O2 adsorbed on Al/Cu-terminated θ-CuAl2(101) / rev-vdW-DF2 (remark: this method missed its lab check; some starts fell apart, so it may be short-lived) / surface binding energy of the adsorbate, Eb (negative if bound) -3.06 eV / E_form using H2O gas and H2 gas as references 1.79 eV
amorphous GaZnO_x (Ga/Zn = 1/2), O atom (bonded to 2 Ga and 1 Zn; to 3 Ga without the defect; 1.51 Å from the defect) at an O vacancy (charge +2; the missing O was bonded to 1 Ga and 2 Zn; nearest metals Zn at 1.8 Å, Ga at 1.9 Å, Zn at 2.2 Å, Ga at 3.1 Å and Zn at 3.4 Å) / HSE06 on r2SCAN geometries (remark: such values missed their lab check; a learned potential made the glass; includes a lasting rearrangement of the glass) / C_Q(¹⁷O) 6.11 MHz
F-doped Σ13 (510)[001] symmetric tilt grain boundary of bcc W, interstitial solute, areal density 1.3 nm⁻² / PBEsol+SOC + Landauer transport (remark: the same calculation in r2SCAN missed its lab check on pure metals' clean boundaries; may not be converged) / increase in resistance-area product over the clean boundary 0.517 fΩ m² / area-normalized resistance 1.46 fΩ m² / average probability of electron reflection 54.2 % / area-normalized Landauer conductance 0.3717 ×10¹⁵ S/m²
anatase cell of 16 TiO2 units with 3 P and 1 Li occupying Ti positions, lowest-energy config. found, stress = 0, SG P1, ideal anatase axes, a ≤ b, single domain, const. strain, T = 0 K / r2SCAN+rVV10 with PBEsol's Born charges and ε∞ (remark: this method missed its lab check) / ⟨εs⟩ 28.2 / static κ along the a axis 31.7 / static relative permittivity along the b axis 33.8 / static dielectric constant along c 19.2
α-Ga2O3 (R-3c) with Ti on 6.25% of the Ga sites (2.6×10²¹ cm⁻³), periodic array of neutral dopants, at the undoped r2SCAN lattice, site symmetry 1, no spin-orbit coupling / HSE06 on r2SCAN geometries (remark: not checked against measurements; another form is close in energy, and other methods may prefer it) / E − E_VBM of the second-lowest minority-spin Ti d level in the conduction band, band average 7.88 eV / energy of the bottom of the second-lowest minority-spin titanium d level in the conduction band above the valence-band maximum 7.64 eV / second-lowest minority-spin Ti-d level in the conduction band, top edge vs. VBM 8.53 eV / filling of the second-lowest minority-channel Ti d resonance in the conduction band 0.0 % / titanium fraction of the second-lowest minority-spin Ti d-derived level in the conduction band 57 %
(101) face of α-cristobalite SiO2 carrying 2.4 OTMS and 2.4 OH per nm², one impact of a neutral 25 eV Ar atom, incident along the normal, on a line that passes 1.79 Å from H 0.4 Å above the top and 1.19 Å from H 0.1 Å below the top, slab at 0 K / r2SCAN molecular dynamics (remark: the total energy wasn't well conserved; one trajectory, not a mean) / kinetic energy of the atoms remaining in or on the target in the last MD frame (445 fs) 5.08 eV / potential energy change at the end of the simulation (445 fs) 5.66 eV / cumulative energy removed by heat-bath damping at the end of the run (t = 445 fs) 14.24 eV
reaction AlH3(N(CH3)3)* → AlH3* + N(CH3)3* on Al/Co-terminated CoAl(110) precovered with 6.6 Cl per nm², surface cell area 0.91 nm² / optB88-vdW//rev-vdW-DF2 (remark: the same calculation in rev-vdW-DF2 missed its lab check on clean surfaces' barriers; no saddle was found on the path) / maximum energy along the proposed reaction path, relative to the gas-phase reactant -1.72 eV
surface reaction CHCHCHC(ads) + O(ads) → CCHCHC(ads) + OH(ads) on Ir(100) / harmonic transition-state theory on r2SCAN+rVV10//rev-vdW-DF2 (remark: the same calculation in rev-vdW-DF2 missed its lab check on barriers) / common logarithm of the rate constant of the forward reaction in s⁻¹ per site, at 200 °C and unit coverages 5.8 / common logarithm of the rate constant of the forward reaction in s⁻¹ per site, at 300 °C and unit coverages 7.0 / common logarithm of the rate constant of the forward reaction in s⁻¹ per site, at 400 °C and unit coverages 7.9 / base-10 logarithm of the per-site reverse rate constant in s⁻¹ at 300 °C and unit coverages 3.8
zircon-type ZrSiO4, H–F complex (H_i–F_O), charge +1, spin 1/2, about C1 symmetry, nucleus: Si with 4 O at 1.60 to 1.73 Å, 3.11 Å from the atom with the most spin / DD-PBE0 on HSE06 geometries (remark: this charge is never the stable one; the isotropic part lacks core polarization) / Si-29 contact hyperfine constant -1.49 MHz / anisotropic part b of the silicon-29 hyperfine interaction (where A∥ = a + 2b) -0.35 MHz
zinc-blende InP (F-43m), Mn on In's site, net spin 4 μB at charge 0 and 5 μB at charge -1 / DD-r2SCAN (remark: depends on the cell's size; such values missed their lab check) / reorganisation energy λ for q = 0, starting at the q = -1 equilibrium geometry 0.06 eV / Huang–Rhys factor S for relaxation in charge state 0 from the geometry of charge state -1 3.1 / accepting-mode phonon energy ħΩ for charge state 0, along the 0/-1 configuration coordinate 13 meV / reorganisation energy λ for q = -1, starting at the q = 0 equilibrium geometry 0.07 eV / Huang–Rhys factor S for relaxation in charge state -1 from the geometry of charge state 0 3.6 / accepting-mode phonon energy ħΩ for charge state -1, along the 0/-1 configuration coordinate 16 meV
GaN, Zn–Li complex (ZnGa–LiGa), net spin moment: 2 μB for charge +1, 1 μB for charge 0 / HISS (remark: such barriers missed their lab check, and real ones can be far lower) / electron capture barrier Eb (classical, CCD, initial charge state q = +1) 0.95 eV / Marcus barrier for conduction-band electron capture by the +1 charge state 0.92 eV / hole capture barrier Eb (classical, CCD, initial charge state q = 0) 0.00 eV / Marcus barrier for hole capture in charge state 0 0.01 eV
HfZrO4 (Pc), vacancy–Sr complex (VO–SrHf), polar orthorhombic phase, Hf and Zr in alternate (001) planes, charge -1, spin 1/2, on the O site with 2 Hf and 1 Zr at a mean 2.11 Å, about C1 symmetry, nucleus: Zr with 6 O at 2.03 to 2.24 Å, with the most spin / PBEsol on HSE06 geometries / e²qQ/h (⁹¹Zr) -51.9 MHz / Voronoi spin population of the atom 0.298 electrons
VN (P-6m2), solute Cr atoms, Δμi ≤ 0 and vacancy E_f ≥ 0 as the only bounds on the rich limits, no limits from other compounds / optB86b-vdW on r2SCAN geometries (remark: the same calculation in r2SCAN missed its lab check) / activation energy for V-vacancy-mediated diffusion at equilibrium under V-rich conditions, referenced to the most stable site 7.43 eV / activation energy for V-vacancy-mediated diffusion at equilibrium under N-rich conditions, referenced to the most stable site 4.70 eV
reaction Si2H6* + Cl* -> SiH3SiH2* + HCl* on silicon-terminated NbSi2(10-12) precovered with 9.1 Cl/nm², surface cell area 1.53 nm² / rev-vdW-DF2 (remark: not checked against measurements; the surface itself rearranges; the layer rearranges into a lower form than its reference; an adsorbed state may be short-lived; it may split as it lands; the layer rearranges into a higher form than its reference, and a lower one may exist; the layer has a lower arrangement that the search missed; the search may have missed a lower arrangement of the layer; may include a further rebuilding of the surface) / reaction energy at infinite separation of the adsorbed species 1.11 eV
short-circuited Rh(111)/Hf0.5Zr0.5O2(111)/Rh(111) capacitor with the film in the ferroelectric Pca2_1 phase, 6 cation planes thick, ordered alloy, fcc Rh strained to fit the film, abrupt single-domain model, polarization counted from cubic fluorite, with 1/2 O added and 1/2 H added for each outermost cation at its top interface, polarized toward the top interface, planes counted from the interface that the polarization points away from / r2SCAN+rVV10 (remark: not checked against measurements) / polar cation–anion off-centring along the film normal in cation layer 1 0.16 Å / polar cation–anion off-centring along the film normal in cation layer 2 0.20 Å / polar cation–anion off-centring along the film normal in cation layer 3 0.19 Å / polar cation–anion off-centring along the film normal in cation layer 4 0.19 Å / polar cation–anion off-centring along the film normal in cation layer 5 0.19 Å / polar cation–anion off-centring along the film normal in cation layer 6 0.24 Å
polar Pca2₁ phase of Hf0.5Zr0.5O2 with 3.12 cat.% Ge and 3.12 cat.% Ce, zero external stress, one special quasi-random Hf15Zr15GeCeO64 cell, domain-wall-free switching with interchange of the spacer and polar layers / HSE06 on r2SCAN+rVV10 geometries (remark: another path to the same state is lower) / calculated Eg (at the transition state) 4.3 eV
short-circuited CoSi2/o-HfO2/CoSi2 heterostructure (polar Pca2_1 phase, Co-terminated electrodes, all layers (001)-oriented), 8 cation planes thick, fluorite-type CoSi2 strained to fit the film, abrupt single-domain model, polarization counted from cubic fluorite, polarized from bottom to top, with one O moved from the film's outermost layer into the electrode at the bottom interface, one per 52 Å², neutral cell, planes counted from the interface that the polarization points away from / r2SCAN+rVV10 (remark: not checked against measurements; the electrode is strained by up to 5.6%) / DOS at the Fermi level in cation layer 1 0.072 per eV per cation / DOS at the Fermi level in cation layer 2 0.0049 per eV per cation / DOS at the Fermi level in cation layer 3 0.00051 per eV per cation / DOS at the Fermi level in cation layer 4 3.4e-05 per eV per cation / DOS at the Fermi level in cation layer 5 5e-05 per eV per cation / DOS at the Fermi level in cation layer 6 0.00076 per eV per cation
zinc-blende BN, O–C complex (ON–CB), charge +1, C3v symmetry, atom: the defect's O, with 3 B as neighbours / r2SCAN / largest wavenumber from the one-atom partial Hessian (rest of the lattice frozen) 704 cm⁻¹ / ν̃_E (intermediate-stiffness axis, all other atoms fixed) 698 cm⁻¹ / ν̃_E (softest axis, all other atoms fixed) 629 cm⁻¹
Al3Hf (I4/mmm), suspended 0.97 nm diameter [110]-oriented nanowire, D0₂₂ phase, 24 atoms per 1D unit cell, Al18Hf6 / PBEsol on rescaled r2SCAN geometries / g(EF), electronic density of states per atom at the Fermi level 0.644 states/(eV atom)
m-ZrO2, W substituting for Zr (WZr), charge 0, spin 1, about C1 symmetry, nucleus: Zr with 7 O at 2.06 to 2.26 Å, 3.45 Å from the atom with the most spin / r2SCAN on HSE06 geometries (remark: hardly checked against measurements for such a metal; the isotropic part is numerically unsure by about 3 MHz; the isotropic part lacks core polarization; in a test radical the isotropic part was over 25% off the all-electron value) / isotropic component of the ⁹¹Zr hyperfine tensor -4.84 MHz
a-InGaZnO (In:Ga:Zn = 1:3:2), Ga atom (bonded to 4 O; 2.67 Å from the defect) at interstitial H (charge -1; as a hydroxyl; nearest metals Zn at 2.6 Å, Zn at 2.7 Å, Ga at 2.7 Å, In at 2.8 Å and Ga at 2.9 Å) / HSE06 on r2SCAN geometries (remark: such values missed their lab check; a learned potential made the glass; metals trap two of the electrons, and in HSE06 such forms are almost never as stable as charge +1) / ⁷¹Ga quadrupole coupling C_Q (eQV_zz/h) 14.1 MHz
RuAl (Pm-3m), anti-site disordering, degree of long-range order 0.75 on a scale from 0 (random) to 1 (ordered), ferromagnetic initial guess / r2SCAN on PBEsol geometries (remark: some moments ended antiparallel, which may not be the lowest order; this functional tends to overestimate metals' moments) / magnetic moment magnitude averaged over atoms 0.08 Bohr magnetons / largest absolute magnetic moment on any atom 1.54 Bohr magnetons
CH3 adsorbed on Al/Cu-terminated η2-CuAl(001) (axes b < c < a) / detailed balance with unit sticking on optB88-vdW//rev-vdW-DF2 (remark: the same calculation in rev-vdW-DF2 missed its lab check on binding energies) / desorption rate constant at 200 °C, log10(k/s⁻¹) -9.7 / desorption rate constant at 300 °C, log10(k/s⁻¹) -5.3 / desorption rate constant at 400 °C, log10(k/s⁻¹) -2.2
β-Si3N4(0001) surface with 6.0 Cl atoms and 6.0 NH groups per nm², etch step (*N)2(*NH)SiCl + HF(g) → (*N)(*NH)SiClF + *NH (HF breaking the Si-N back bond (to *N)), 1.50 nm² surface cell / r2SCAN+rVV10 (remark: one edge is a state of the slab's back) / highest occupied level of the slab relative to the vacuum level before reaction -6.42 eV / energy of the lowest unoccupied state of the initial slab, referenced to vacuum -1.85 eV